Simulation summary

compound; case; functional; remark; calculated mean energy of the I p level in the gap (above the valence band edge) [eV]; calculated bottom of the I p level in the gap (above the valence band edge) [eV]; calculated top of the I p level in the gap (above the valence band edge) [eV]; filling of the I p level in the gap [%]; share on I of the I p level in the gap [%]
β-Ga2O3 (C2/m) with I on 5.56% of the O sites (3.2×10²¹ cm⁻³); periodic array of neutral dopants, site beside 3 Ga (1 of them tetrahedral), at the undoped r2SCAN lattice, no spin-orbit coupling; r²SCAN; "not checked against measurements; the valence band edge is ill-defined"; 0.64; -0.03; 1.10; 100; 39